At the r2SCAN+rVV10 with HSE06 band edges level, N_Sb in zinc-blende GaSb (under the most favourable growth conditions for the dopant, Δμ_N = -1.03 eV and Δμ_Sb = -0.03 eV relative to the elemental phases) (remark: an unsure finite-size correction; the defect may not keep this charge in a larger cell; not checked against measurements) shows a formation energy with Fermi level at valence band top (charge -3) of 5.96 eV.